Simulation summary

When interstitial H near the interface of nitrided SiO2 on Si0.75Ge0.25(110) strained to Si (9.5 Å into the Si0.75Ge0.25 from interface 1, bonded to 2 Si at charge +1, bonded to 1 Si at charge -1) is calculated with hybrid DFT (HSE06) (remark: one site in one model), the total spin moment in charge state 0 is 1 μB, the nearest-neighbor distance of the H atom, to Si, charge state 0 is 1.610 Å, the q_IAO(H), charge state 0 is -0.10 e and the Hirshfeld spin population of the most spin-polarized atom, Si, charge state 0 is 0.24 μB.

We ran ωB97M-V/C-PCM//B3LYP-D4 on aqueous Ge-O scission with H₂O₂ as the etching species (no O-O cleavage, GeF₃-OGe(OH)₃ cluster for GeO₂) (3 further explicit waters, etchant at 1 mol/L, associative path) (remark: this method missed its lab check) and found that its free energy of activation ΔG_act (25 °C, max. rise from reactants or any prior minimum, even off-path) is 49.7 kJ/mol.

We ran r2SCAN+rVV10 on one H2 molecule in LaAlO₃ in non-crystalline form (at one cell's bottleneck, centred 1.73 Å from the nearest atom of the undisturbed glass, closest contact H to O 1.53 Å, at the transition state) (remark: a learned potential made the glass; bonds of the glass change; for the intact gas, which may also react with the glass; the gas reacts beyond the saddle) and found that its ω_harm of the guest (highest mode, fixed host) is 3350 cm^-1, its 2nd highest harmonic frequency of the guest (host atoms fixed) is 1480 cm^-1, its 3rd highest harmonic vibrational wavenumber of the guest in the rigid glass is 990 cm^-1, its rigid-host harmonic frequency ω of guest mode 4 (in descending order of frequency) is 840 cm^-1 and its rigid-host harmonic frequency ω of guest mode 5 (in descending order of frequency) is 650 cm^-1.

When one CH4 molecule in GeS₂ in non-crystalline form (at one cell's bottleneck, centred 2.02 Å from the nearest atom of the undisturbed glass, closest contact H to S 2.69 Å) is calculated with transition-state theory on r2SCAN+rVV10 (remark: not checked against measurements; a learned potential made the glass; the top is approximate, as no saddle converged; uncertain by an order of magnitude or more; a real film may be far more permeable), the log₁₀[P/(mol m⁻¹ s⁻¹ Pa⁻¹)] (that cell, dilute gas, 25 °C) is -25.5, the log₁₀[P/(mol m⁻¹ s⁻¹ Pa⁻¹)] (that cell, dilute gas, 200 °C) is -21.3 and the log₁₀[P/(mol m⁻¹ s⁻¹ Pa⁻¹)] (that cell, dilute gas, 400 °C) is -19.1.